Calculated properties

Task: estimate the r²SCAN+rVV10 result for a (010) slab of Cu2HgIn2S5 (space group Cm, monoclinic) (thickness t = 5.9 Å).
Answer: γ_surf 0.68 J m-2

Q: What does BEEF-vdW give for a (11-20) slab of InAlTe2 (space group R3m, rhombohedral) (thickness t = 6.1 Å) (remark: doubtful: it includes the strain energy of another functional's geometry)?
A: The γ_surf is 0.21 J m-2.

Task: estimate the DFT-HSE06 result for a (10-10) slab of CsVI3 (space group P63/mmc, hexagonal) (thickness t = 20.7 Å) (remark: not the ground state).
Answer: γ_surf 0.06 J m-2

Q: What does DFT-PBEsol give for a (10-11) slab of AuAg4 (space group R-3m, rhombohedral) (thickness t = 7.4 Å)?
A: The γ_surf is 1.17 J m-2.

Q: What does PET-MAD-S 1.6 (machine-learned potential) give for a (100) slab of AgZn2GaS4 (space group I-42m, tetragonal) (thickness t = 11.0 Å)?
A: The γ_surf is 0.76 J m-2.

Task: estimate the DFT (LDA) result for a (100) slab of Mg2Zn3S5 (space group I-4m2, tetragonal) (thickness t = 7.7 Å) (remark: doubtful: it includes the strain energy of another functional's geometry).
Answer: γ_surf 0.74 J m-2

Task: estimate the PBEsol+SOC result for a (110) slab of CrRuIrGa (space group F-43m, cubic) (thickness t = 6.3 Å) (remark: not the ground state).
Answer: γ_surf 2.42 J m-2

Q: What does DFT-PBEsol give for the (10-10) surface of Ca6Pd2Ge (space group P-62m) (13.4 Å film)?
A: The γ_surf is 0.60 J m-2.

Task: estimate the DFT-PBEsol result for a (100) slab of UCu2Ge2 (space group I4/mmm, tetragonal) (thickness t = 7.9 Å).
Answer: γ_surf 1.82 J m-2

Task: estimate the MACE-MPA-0 (machine-learned potential) result for the (110) surface of Nb4VC5 (space group C2/m) (8.8 Å film).
Answer: γ_surf 2.54 J m-2

Q: What does DFT-HSE06 give for the (110) surface of GaSn2Sb (space group I-42d) (6.7 Å film) (remark: doubtful: it includes the strain energy of another functional's geometry)?
A: The γ_surf is 0.57 J m-2.

Task: estimate the PBEsol+SOC result for the (110) surface of TiMnRuSn (space group F-43m) (4.3 Å film) (remark: doubtful).
Answer: γ_surf 1.77 J m-2